DFT results

rhombohedral Al<sub>7</sub>P<sub>2</sub>AsSb<sub>4</sub> [R3m, #160], Ga at the Al position (site 3 of 7), 1 in 28
functional: GGA-PBEsol
computed widest gap near the Fermi level: 0.355 eV
computed gap between filled and empty levels: 0.355 eV

alpha-SnO [P4/nmm, #129], Sb at the Sn position, 25% Sb
functional: rev-vdW-DF2
density of states within about 0.4 eV of the Fermi level: 0.243 states/eV per atom

(010)-oriented monoclinic Ni<sub>7</sub>Zn<sub>3</sub> surface [C2/m, #12], 7.2 Å film
functional: HISS
remark: doubtful
work function: 4.09 eV

monoclinic SnBiSbTe<sub>4</sub> [P2/m, #10], sheet, 1 layer
functional: HISS
computed band gap: 1.07 eV

(100)-oriented triclinic Ag<sub>4</sub>Al<sub>5</sub> surface [P-1, #2], 8.1 Å film
functional: r²SCAN
surface energy: 1.00 J/m2

IrRhZnSi [F-43m], (110) surface, 10.4 Å film
functional: LDA
density of states within about 0.2 eV of the Fermi level: 0.387 states/eV per atom

tetragonal Na<sub>2</sub>ZnSiSe<sub>4</sub> [I-4, #82]
functional: PET-MAD-S 1.6 (machine-learned potential)
volume: 25.5 Å³/atom

Ga8PAs7 [P2], Al substituting for Ga (site 3 of 4), 1 in 16
functional: HSE
computed widest gap near the Fermi level: 1.616 eV
computed gap between filled and empty levels: 1.616 eV

tetragonal Rh<sub>8</sub>Pd [I4/mmm, #139]
functional: PET-OMat-S (machine-learned potential)
elastic constant C44: 153.0 GPa
Poisson's ratio (Hill average): 0.271
longitudinal speed of sound in a polycrystal: 5.772 km/s
transverse speed of sound in a polycrystal: 3.237 km/s
elastic Debye temperature: 443.2 K

tetragonal Sc<sub>8</sub>InS<sub>4</sub> [I4/m, #87]
functional: r²SCAN
computed band gap: 0.00 eV

rhombohedral CoO<sub>8</sub>Cl<sub>2</sub> [R-3, #148]
functional: rVV10
remark: without LO-TO splitting
highest zone-center phonon frequency: 1200 cm-1

orthorhombic Nb<sub>2</sub>AlCo<sub>5</sub> [C222, #21]
functional: r²SCAN
density: 8.319 g/cm³
mean distance to the nearest neighbour: 2.523 Å
lattice constant a: 5.172 Å
lattice constant b: 7.480 Å
lattice constant c: 5.236 Å
mean distance from Al to its 12 nearest neighbours: 2.629 Å

tetragonal Ti<sub>4</sub>Al<sub>5</sub> [I4/mmm, #139], neutral interstitial He atom, 27-atom cell
functional: mBEEF
density of states within about 0.4 eV of the Fermi level: 0.635 states/eV per atom

(110)-oriented tetragonal MnPd<sub>3</sub>Al<sub>4</sub> surface [P4/mmm, #123], 8.4 Å film
functional: GGA-PBEsol
surface energy: 1.53 J/m2

tetragonal Nb<sub>5</sub>Se<sub>4</sub> [I4/m, #87], Br at the Se position, 1 in 12
functional: GGA-PBEsol
density of states within about 0.4 eV of the Fermi level: 0.570 states/eV per atom

tetragonal BaNiGa<sub>3</sub> [I4mm, #107]
functional: GAM
density of states within about 0.2 eV of the Fermi level: 0.662 states/eV per atom